Calculated properties

formula & symmetry & theory & D(E) averaged from about 0.4 eV below to about 0.4 eV above E_F [states/eV per atom] \\
\hline
Ir1 Li1 Sn4 & Fmmm & HSE & 0.177 \\